Computed values

DFT-r2SCAN run on F diffusion along the Σ7 (321)[-111] symmetric tilt grain boundary in fcc Rh (remark: this method missed its lab check) finished: migration barrier of the F_Rh–V_Rh complex in the [-111] direction = 1.37 eV, migration barrier of the F_Rh–V_Rh complex in the [1-45] direction = 1.45 eV, activation energy for migration of interstitial F along [-111] = 0.56 eV, activation energy for migration of interstitial F along [1-45] = 1.14 eV